First-principles data

Compound & Symmetry & Case & experiment & Functional & Computed band gap Eg [eV] \\
\hline
SiGe & Pmma & (100) surface, 5.9 Å film, hydrogen-capped & Si0.5Ge0.5 (alloy, amorphous): optical gap 1.43 eV (film, hydrogenated a-Si,Ge:H, about 50 at.% Ge, magnetron sputtered, Tauc plot) & DFT (PBE) & 1.56 \\